Task: estimate the LDA on r2SCAN+rVV10 geometries result for a ferroelectric Pca2_1 Hf0.5Zr0.5O2(001) film sandwiched between Ti-terminated TiN(111) electrodes under short-circuit conditions (8 cation planes thick, ordered alloy, rock-salt TiN strained to fit the film, abrupt single-domain model, polarization counted from cubic fluorite, with Zr in place of all the outermost cations at its top interface, polarized away from the top interface) (remark: the same calculation in HSE06 missed its lab check; the film became distorted at an interface).
Answer: electron barrier height for polarization directed away from the interface 0.81 eV, electron Schottky barrier height with polarization pointing toward the interface 0.29 eV, Φ_p (P pointing away from the interface) 3.14 eV and Φ_p (P pointing toward the interface) 3.67 eV

Q: What does HSE06 band edges on the r2SCAN+rVV10 line-up give for a shorted capacitor of polar (Pca21) Hf0.5Zr0.5O2 (111) between Rh(111) electrodes (6 cation planes thick, ordered alloy, fcc Rh strained to fit the film, abrupt single-domain model, polarization counted from cubic fluorite, with 1/2 O removed for each outermost cation at its top interface, polarized toward the top interface) (remark: this method missed its lab check)?
A: The electron barrier height for polarization directed away from the interface is 2.41 eV, the electron Schottky barrier height with polarization pointing toward the interface is 2.29 eV, the Φ_p (P pointing away from the interface) is 3.34 eV and the Φ_p (P pointing toward the interface) is 3.46 eV.

Q: What does LDA on r2SCAN+rVV10 geometries give for a wurtzite Al0.67Sc0.33N(0001) film sandwiched between Ti-terminated TiN(111) electrodes under short-circuit conditions (8 cation planes thick, ordered alloy with zigzag chains of the rarer cation, rock-salt TiN strained to fit the film, abrupt single-domain model, with Ru in place of the metal of the electrode's first plane at its top interface, polarized toward the top interface) (remark: the same calculation in HSE06 missed its lab check; the electrode is strained by up to 5.6%)?
A: The electron barrier height for polarization directed away from the interface is 0.45 eV, the electron Schottky barrier height with polarization pointing toward the interface is 1.43 eV, the Φ_p (P pointing away from the interface) is 2.36 eV and the Φ_p (P pointing toward the interface) is 1.38 eV.